Computed values

β-USi2; DFT (r2SCAN); sizes of spin moments (with spin-orbit coupling, U): 1.89 μB
CeSbS in P4/nmm, no. 129; r2SCAN+rVV10; sizes of spin moments (with spin-orbit coupling, Ce): 0.96 μB
PbMgNiO4 in Imma, no. 74; r2SCAN+U; sizes of spin moments (with spin-orbit coupling, Ni): 1.70 μB
RbCaPuCl6 in P-31c, no. 163; r2SCAN+U; sizes of spin moments (with spin-orbit coupling, Pu): 4.56 μB; net spin moment (with spin-orbit coupling): 4.86 μB per formula unit
CsRb2NpF8 in I-4m2, no. 119; r2SCAN+U; sizes of spin moments (with spin-orbit coupling, Np): 1.69 μB; net spin moment (with spin-orbit coupling): 1.88 μB per formula unit
KPuO2(CO3) in P63/mmc, no. 194; r2SCAN+U; sizes of spin moments (with spin-orbit coupling, Pu): 2.33 μB
Gd3Pt2In3 in P-62m, no. 189; DFT (r2SCAN); sizes of spin moments (with spin-orbit coupling, Gd): 7.05 μB
Tl3MoF6 in R-3m, no. 166; r2SCAN+U; sizes of spin moments (with spin-orbit coupling, Mo): 1.75 μB; net spin moment (with spin-orbit coupling): 3.00 μB per formula unit
Sr2UZrO6 in P21/c, no. 14; r2SCAN+U; sizes of spin moments (with spin-orbit coupling, U): 1.56 μB
Hf4Fe3Ni in Pmmm, no. 47; DFT (r2SCAN); sizes of spin moments (with spin-orbit coupling, Fe): 1.20 μB; sizes of spin moments (with spin-orbit coupling, Ni): 0.48 μB; net spin moment (with spin-orbit coupling): 1.96 μB per formula unit
Cs2CaFeI6 in C2/m; r2SCAN+U+rVV10; sizes of spin moments (with spin-orbit coupling, Fe): 3.66 μB
FeHfBr6 in C2/c; r2SCAN+U+rVV10; sizes of spin moments (with spin-orbit coupling, Fe): 3.63 μB
FeNb3Te6 in P6322, no. 182; r2SCAN+rVV10; sizes of spin moments (with spin-orbit coupling, Fe): 3.12 μB
MnAl2I2Cl6 in C2/m, no. 12; r2SCAN+U+rVV10; sizes of spin moments (with spin-orbit coupling, Mn): 4.49 μB
Li4PuO5 in I4/m; r2SCAN+U; sizes of spin moments (with spin-orbit coupling, Pu): 1.79 μB
AgCuPuS3 in P-1, no. 2; DFT (r2SCAN); sizes of spin moments (with spin-orbit coupling, Cu): 0.19 μB; sizes of spin moments (with spin-orbit coupling, Pu): 4.05 μB; sizes of spin moments (with spin-orbit coupling, S): 0.10 μB; net spin moment (with spin-orbit coupling): 3.86 μB per formula unit
ZrNi4Au in F-43m, no. 216; DFT (r2SCAN); sizes of spin moments (with spin-orbit coupling, Ni): 0.26 μB; net spin moment (with spin-orbit coupling): 0.79 μB per formula unit
TlBa2Cu2AmO7 in Pmm2, no. 25; r2SCAN+U; sizes of spin moments (with spin-orbit coupling, Cu): 0.50 μB; sizes of spin moments (with spin-orbit coupling, Am): 5.17 μB
K2Sr2PuO6 in C2/m; r2SCAN+U; sizes of spin moments (with spin-orbit coupling, Pu): 1.96 μB; net spin moment (with spin-orbit coupling): 1.88 μB per formula unit
K2TlUSe4 in P2/m, no. 10; r2SCAN+rVV10; sizes of spin moments (with spin-orbit coupling, U): 1.25 μB
Ti5WZn2 in I4/mmm; DFT (r2SCAN); sizes of spin moments (with spin-orbit coupling, W): 0.22 μB; net spin moment (with spin-orbit coupling): 2.85 μB per formula unit
LiYI3 in P21/m, no. 11; r2SCAN+rVV10; sizes of spin moments (with spin-orbit coupling, Y): 0.43 μB
Sc4CSb2 in I4/mmm, no. 139; DFT (r2SCAN); sizes of spin moments (with spin-orbit coupling, Sc): 0.16 μB; net spin moment (with spin-orbit coupling): 1.27 μB per formula unit
CmClF2 in Cmcm, no. 63; DFT (r2SCAN); sizes of spin moments (with spin-orbit coupling, Cm): 6.32 μB; net spin moment (with spin-orbit coupling): 6.84 μB per formula unit
TiCoPtIn in F-43m, no. 216; DFT (r2SCAN); sizes of spin moments (with spin-orbit coupling, Co): 1.76 μB; sizes of spin moments (with spin-orbit coupling, Pt): 0.16 μB; net spin moment (with spin-orbit coupling): 1.97 μB per formula unit
Hf3CoIr2 in Cmmm, no. 65; DFT (r2SCAN); sizes of spin moments (with spin-orbit coupling, Co): 1.67 μB
RbPtO2 in Cmcm, no. 63; DFT (r2SCAN); sizes of spin moments (with spin-orbit coupling, Pt): 0.24 μB; sizes of spin moments (with spin-orbit coupling, O): 0.19 μB
Ce3BiO4Cl4 in Pmm2, no. 25; r2SCAN+U; sizes of spin moments (with spin-orbit coupling, Ce): 0.93 μB; net spin moment (with spin-orbit coupling): 2.97 μB per formula unit
Yb3Ni6Si2 in Im-3m, no. 229; DFT (r2SCAN); sizes of spin moments (with spin-orbit coupling, Yb): 0.21 μB
CsSr2UO5 in Immm, no. 71; r2SCAN+U; sizes of spin moments (with spin-orbit coupling, U): 0.84 μB
Ti6PtZn in Pm-3, no. 200; DFT (r2SCAN); sizes of spin moments (with spin-orbit coupling, Ti): 0.35 μB
CsNiPu2Se4 in Cmcm; r2SCAN+rVV10; sizes of spin moments (with spin-orbit coupling, Ni): 0.90 μB; sizes of spin moments (with spin-orbit coupling, Pu): 4.64 μB; net spin moment (with spin-orbit coupling): 8.73 μB per formula unit